First-principles data

Task: estimate the LAK result for ZrPdSi (space group Pnma, no. 62) (at the r2SCAN equilibrium geometry, lattice constants ordered b < a < c) (remark: its Fermi surface is small, so slight doping could change this greatly).
Answer: product ρλ of resistivity and mean free path (constant mean free path, along a) 168 ×10⁻¹⁶ Ω m², product ρλ of resistivity and mean free path (constant mean free path, along b) 117 ×10⁻¹⁶ Ω m², product ρλ of resistivity and mean free path (constant mean free path, along c) 189 ×10⁻¹⁶ Ω m² and product ρλ of resistivity and mean free path (constant mean free path, from the conductivity's mean over directions) 152 ×10⁻¹⁶ Ω m²

Task: estimate the HSE06 result for CsCl-type YAl (at the r2SCAN equilibrium geometry).
Answer: product ρλ of resistivity and mean free path (constant mean free path) 22.7 ×10⁻¹⁶ Ω m²

Task: estimate the PBEsol result for diiridium phosphide (space group Fm-3m, no. 225) (at the r2SCAN equilibrium geometry) (remark: the lattice has imaginary phonons at 295 K in one or more functionals).
Answer: product ρλ of resistivity and mean free path (constant mean free path) 9.16 ×10⁻¹⁶ Ω m²

Task: estimate the HSE06 result for LuZnSn2 (space group P4/nmm, no. 129) (at the r2SCAN equilibrium geometry).
Answer: product ρλ of resistivity and mean free path (constant mean free path, along a) 12.5 ×10⁻¹⁶ Ω m², product ρλ of resistivity and mean free path (constant mean free path, along c) 20.3 ×10⁻¹⁶ Ω m² and product ρλ of resistivity and mean free path (constant mean free path, from the conductivity's mean over directions) 14.3 ×10⁻¹⁶ Ω m²

Task: estimate the HSE06 result for SrRh6As4 (space group P-6m2) (r2SCAN structure).
Answer: product ρλ of resistivity and mean free path (constant mean free path, along a) 19.3 ×10⁻¹⁶ Ω m², product ρλ of resistivity and mean free path (constant mean free path, along c) 18.3 ×10⁻¹⁶ Ω m² and product ρλ of resistivity and mean free path (constant mean free path, from the conductivity's mean over directions) 19.0 ×10⁻¹⁶ Ω m²

Q: What does LAK give for Zr5Sb3P (space group P6_3/mcm, no. 193) (at the r2SCAN equilibrium geometry)?
A: The product ρλ of resistivity and mean free path (constant mean free path, along a) is 23.5 ×10⁻¹⁶ Ω m², the product ρλ of resistivity and mean free path (constant mean free path, along c) is 15.3 ×10⁻¹⁶ Ω m² and the product ρλ of resistivity and mean free path (constant mean free path, from the conductivity's mean over directions) is 19.9 ×10⁻¹⁶ Ω m².

Q: What does HSE06 give for TiPdSi (space group Pnma, no. 62) (at the r2SCAN equilibrium geometry, lattice constants ordered b < a < c)?
A: The product ρλ of resistivity and mean free path (constant mean free path, along a) is 186 ×10⁻¹⁶ Ω m², the product ρλ of resistivity and mean free path (constant mean free path, along b) is 101 ×10⁻¹⁶ Ω m², the product ρλ of resistivity and mean free path (constant mean free path, along c) is 137 ×10⁻¹⁶ Ω m² and the product ρλ of resistivity and mean free path (constant mean free path, from the conductivity's mean over directions) is 133 ×10⁻¹⁶ Ω m².

Q: What does r2SCAN with spin–orbit coupling give for Cr3Si-type Mo3Os (at the r2SCAN equilibrium geometry)?
A: The product ρλ of resistivity and mean free path (constant mean free path) is 9.25 ×10⁻¹⁶ Ω m².

Q: What does r²SCAN give for VRh (space group P4/mmm) (r2SCAN structure) (remark: the lattice has imaginary phonons at 295 K in one or more functionals)?
A: The product ρλ of resistivity and mean free path (constant mean free path, along a) is 4.99 ×10⁻¹⁶ Ω m², the product ρλ of resistivity and mean free path (constant mean free path, along c) is 5.76 ×10⁻¹⁶ Ω m² and the product ρλ of resistivity and mean free path (constant mean free path, from the conductivity's mean over directions) is 5.22 ×10⁻¹⁶ Ω m².

Q: What does HSE06 give for LaAuCd (space group P-62m) (r2SCAN structure)?
A: The product ρλ of resistivity and mean free path (constant mean free path, along a) is 19.6 ×10⁻¹⁶ Ω m², the product ρλ of resistivity and mean free path (constant mean free path, along c) is 11.0 ×10⁻¹⁶ Ω m² and the product ρλ of resistivity and mean free path (constant mean free path, from the conductivity's mean over directions) is 15.5 ×10⁻¹⁶ Ω m².

Q: What does LAK give for Zr3Pd4 (space group R-3) (r2SCAN structure)?
A: The product ρλ of resistivity and mean free path (constant mean free path, along a) is 26.8 ×10⁻¹⁶ Ω m², the product ρλ of resistivity and mean free path (constant mean free path, along c) is 15.1 ×10⁻¹⁶ Ω m² and the product ρλ of resistivity and mean free path (constant mean free path, from the conductivity's mean over directions) is 21.3 ×10⁻¹⁶ Ω m².

Task: estimate the PBEsol result for Zr5Pb3Sn (space group P6_3/mcm, no. 193) (at the r2SCAN equilibrium geometry).
Answer: product ρλ of resistivity and mean free path (constant mean free path, along a) 35.6 ×10⁻¹⁶ Ω m², product ρλ of resistivity and mean free path (constant mean free path, along c) 14.3 ×10⁻¹⁶ Ω m² and product ρλ of resistivity and mean free path (constant mean free path, from the conductivity's mean over directions) 23.8 ×10⁻¹⁶ Ω m²

Q: What does HSE06 give for gamma-titanium monohydride (space group P4_2/mmc, no. 131) (at the r2SCAN equilibrium geometry) (remark: the lattice has imaginary phonons at 295 K in one or more functionals)?
A: The product ρλ of resistivity and mean free path (constant mean free path, along a) is 32.1 ×10⁻¹⁶ Ω m², the product ρλ of resistivity and mean free path (constant mean free path, along c) is 10.4 ×10⁻¹⁶ Ω m² and the product ρλ of resistivity and mean free path (constant mean free path, from the conductivity's mean over directions) is 18.9 ×10⁻¹⁶ Ω m².

Task: estimate the LAK result for L12 Al3Lu (at the r2SCAN equilibrium geometry).
Answer: product ρλ of resistivity and mean free path (constant mean free path) 13.3 ×10⁻¹⁶ Ω m²

Q: What does HSE06 give for hexagonal rhenium diboride (remark: not checked against measurements)?
A: The product ρλ of resistivity and mean free path (constant mean free path, along a) is 18.6 ×10⁻¹⁶ Ω m², the product ρλ of resistivity and mean free path (constant mean free path, along c) is 6.65 ×10⁻¹⁶ Ω m² and the product ρλ of resistivity and mean free path (constant mean free path, averaged over directions) is 11.6 ×10⁻¹⁶ Ω m².

Task: estimate the LAK result for Ta3S2 (space group Aem2, no. 39) (r2SCAN cell and atomic positions, with b > a > c) (remark: its Fermi surface is small, so slight doping could change this greatly).
Answer: product ρλ of resistivity and mean free path (constant mean free path, along a) 272 ×10⁻¹⁶ Ω m², product ρλ of resistivity and mean free path (constant mean free path, along b) 1480 ×10⁻¹⁶ Ω m², product ρλ of resistivity and mean free path (constant mean free path, along c) 246 ×10⁻¹⁶ Ω m² and product ρλ of resistivity and mean free path (constant mean free path, from the conductivity's mean over directions) 356 ×10⁻¹⁶ Ω m²

Q: What does r²SCAN give for FeB-type YPt (space group Pnma) (r2SCAN structure, axes b < c < a)?
A: The product ρλ of resistivity and mean free path (constant mean free path, along a) is 14.7 ×10⁻¹⁶ Ω m², the product ρλ of resistivity and mean free path (constant mean free path, along b) is 13.3 ×10⁻¹⁶ Ω m², the product ρλ of resistivity and mean free path (constant mean free path, along c) is 24.4 ×10⁻¹⁶ Ω m² and the product ρλ of resistivity and mean free path (constant mean free path, from the conductivity's mean over directions) is 16.3 ×10⁻¹⁶ Ω m².

Task: estimate the r²SCAN result for LaPt4In (space group F-43m, no. 216) (at the r2SCAN equilibrium geometry).
Answer: product ρλ of resistivity and mean free path (constant mean free path) 20.0 ×10⁻¹⁶ Ω m²

Q: What does HSE06 give for Sc2Os5B4 (space group Pbam, no. 55) (r2SCAN cell and atomic positions, with b > a > c) (remark: its Fermi surface is small, so slight doping could change this greatly)?
A: The product ρλ of resistivity and mean free path (constant mean free path, along a) is 347 ×10⁻¹⁶ Ω m², the product ρλ of resistivity and mean free path (constant mean free path, along b) is 108 ×10⁻¹⁶ Ω m², the product ρλ of resistivity and mean free path (constant mean free path, along c) is 151 ×10⁻¹⁶ Ω m² and the product ρλ of resistivity and mean free path (constant mean free path, from the conductivity's mean over directions) is 160 ×10⁻¹⁶ Ω m².

Q: What does PBEsol give for RbC8 (space group Fddd) (r2SCAN structure, axes a < b < c)?
A: The product ρλ of resistivity and mean free path (constant mean free path, along a) is 15.0 ×10⁻¹⁶ Ω m², the product ρλ of resistivity and mean free path (constant mean free path, along b) is 15.1 ×10⁻¹⁶ Ω m², the product ρλ of resistivity and mean free path (constant mean free path, along c) is 172 ×10⁻¹⁶ Ω m² and the product ρλ of resistivity and mean free path (constant mean free path, from the conductivity's mean over directions) is 21.7 ×10⁻¹⁶ Ω m².

Task: estimate the HSE06 result for body-centered cubic tungsten (remark: not checked against measurements).
Answer: product ρλ of resistivity and mean free path (constant mean free path) 9.95 ×10⁻¹⁶ Ω m²

Q: What does r2SCAN with spin–orbit coupling give for SrAg2Si2 (space group I4/mmm) (r2SCAN structure)?
A: The product ρλ of resistivity and mean free path (constant mean free path, along a) is 17.5 ×10⁻¹⁶ Ω m², the product ρλ of resistivity and mean free path (constant mean free path, along c) is 12.5 ×10⁻¹⁶ Ω m² and the product ρλ of resistivity and mean free path (constant mean free path, from the conductivity's mean over directions) is 15.5 ×10⁻¹⁶ Ω m².

Q: What does PBEsol give for Ta6Ga5 (space group P63/mmc) (r2SCAN structure)?
A: The product ρλ of resistivity and mean free path (constant mean free path, along a) is 24.5 ×10⁻¹⁶ Ω m², the product ρλ of resistivity and mean free path (constant mean free path, along c) is 16.7 ×10⁻¹⁶ Ω m² and the product ρλ of resistivity and mean free path (constant mean free path, from the conductivity's mean over directions) is 21.2 ×10⁻¹⁶ Ω m².

Q: What does PBEsol give for LaHg3 (space group P6_3/mmc, no. 194) (at the r2SCAN equilibrium geometry)?
A: The product ρλ of resistivity and mean free path (constant mean free path, along a) is 15.1 ×10⁻¹⁶ Ω m², the product ρλ of resistivity and mean free path (constant mean free path, along c) is 15.6 ×10⁻¹⁶ Ω m² and the product ρλ of resistivity and mean free path (constant mean free path, from the conductivity's mean over directions) is 15.2 ×10⁻¹⁶ Ω m².

Task: estimate the PBEsol result for SrCu2As2 (space group I4/mmm, no. 139) (at the r2SCAN equilibrium geometry).
Answer: product ρλ of resistivity and mean free path (constant mean free path, along a) 15.8 ×10⁻¹⁶ Ω m², product ρλ of resistivity and mean free path (constant mean free path, along c) 18.3 ×10⁻¹⁶ Ω m² and product ρλ of resistivity and mean free path (constant mean free path, from the conductivity's mean over directions) 16.6 ×10⁻¹⁶ Ω m²

Task: estimate the PBEsol result for Ir6Sn5B2 (space group P-62m, no. 189) (at the r2SCAN equilibrium geometry).
Answer: product ρλ of resistivity and mean free path (constant mean free path, along a) 35.1 ×10⁻¹⁶ Ω m², product ρλ of resistivity and mean free path (constant mean free path, along c) 21.0 ×10⁻¹⁶ Ω m² and product ρλ of resistivity and mean free path (constant mean free path, from the conductivity's mean over directions) 28.7 ×10⁻¹⁶ Ω m²

Q: What does r2SCAN with spin–orbit coupling give for Na3Hg2 (space group P4_2/mnm, no. 136) (at the r2SCAN equilibrium geometry)?
A: The product ρλ of resistivity and mean free path (constant mean free path, along a) is 40.5 ×10⁻¹⁶ Ω m², the product ρλ of resistivity and mean free path (constant mean free path, along c) is 21.7 ×10⁻¹⁶ Ω m² and the product ρλ of resistivity and mean free path (constant mean free path, from the conductivity's mean over directions) is 31.4 ×10⁻¹⁶ Ω m².

Q: What does r2SCAN with spin–orbit coupling give for CsCl-type LaAg (at the r2SCAN equilibrium geometry) (remark: the lattice has imaginary phonons at 295 K in one or more functionals)?
A: The product ρλ of resistivity and mean free path (constant mean free path) is 12.2 ×10⁻¹⁶ Ω m².

Task: estimate the PBEsol result for Ti3AlC (space group Pm-3m, no. 221) (at the r2SCAN equilibrium geometry) (remark: the lattice has imaginary phonons at 295 K in one or more functionals).
Answer: product ρλ of resistivity and mean free path (constant mean free path) 16.2 ×10⁻¹⁶ Ω m²

Q: What does PBEsol give for zirconium monoarsenide (space group Fm-3m, no. 225) (at the r2SCAN equilibrium geometry) (remark: the lattice has imaginary phonons at 295 K in one or more functionals)?
A: The product ρλ of resistivity and mean free path (constant mean free path) is 10.4 ×10⁻¹⁶ Ω m².

Q: What does r2SCAN with spin–orbit coupling give for Ca2Zn3Sn6 (space group Cmcm, no. 63) (r2SCAN cell and atomic positions, with b > a > c)?
A: The product ρλ of resistivity and mean free path (constant mean free path, along a) is 36.6 ×10⁻¹⁶ Ω m², the product ρλ of resistivity and mean free path (constant mean free path, along b) is 65.9 ×10⁻¹⁶ Ω m², the product ρλ of resistivity and mean free path (constant mean free path, along c) is 34.7 ×10⁻¹⁶ Ω m² and the product ρλ of resistivity and mean free path (constant mean free path, from the conductivity's mean over directions) is 42.1 ×10⁻¹⁶ Ω m².

Task: estimate the r²SCAN result for Lu5In3 (space group P6_3/mcm, no. 193) (at the r2SCAN equilibrium geometry) (remark: a lower, magnetic state may exist).
Answer: product ρλ of resistivity and mean free path (constant mean free path, along a) 27.4 ×10⁻¹⁶ Ω m², product ρλ of resistivity and mean free path (constant mean free path, along c) 22.1 ×10⁻¹⁶ Ω m² and product ρλ of resistivity and mean free path (constant mean free path, from the conductivity's mean over directions) 25.3 ×10⁻¹⁶ Ω m²